Within PBE, Fe5Co3 in Cmmm, orthorhombic (-0.75% biaxial strain parallel to (001)) is found to have a longest Fe bond length in the first coordination shell of 2.475 angstrom and an ε_zz (z normal to the (001) plane) of 0.521 %.
Within r2SCAN, a 2D form of ordered HfSe1.5S1.5 (remark: doubtful) is found to have an E_vac − E_VBM of 6.02 eV.
Within r2SCAN, CoAgSi2 in Pmn21 is found to have a mean atomic volume of 14.9 Å3/atom.
MoNi in P4/mmm, tetragonal was studied in PBEsol (remark: without LO-TO splitting), where its ω_max(Γ) equals 247 1/cm.
sinoite (Si2N2O) (uniaxial [100] strain of -1%) was studied in HSE06, where its calculated electronic band gap equals 6.53 eV.
WMoS3Te in P3m1 was studied in LDA, where its calculated E_g^dir equals 0.882 eV.
CSiO4 in P-6m2 was studied in SevenNet-0+D3(BJ) (machine-learned potential) (remark: without LO-TO splitting), where its ω_max(Γ) equals 1272 1/cm.
Pb2TiSnO6 in Pmm2 (at 2 GPa) was studied in PBEsol, where its lattice parameter a equals 3.983 angstrom, its lattice parameter b equals 7.905 angstrom, its cell length c equals 4.109 angstrom, its ρ equals 8.690 g/cm³, its mean nearest-neighbour distance equals 2.042 angstrom and its shortest center-to-vertex distance in the Sn coordination polyhedron equals 1.995 angstrom.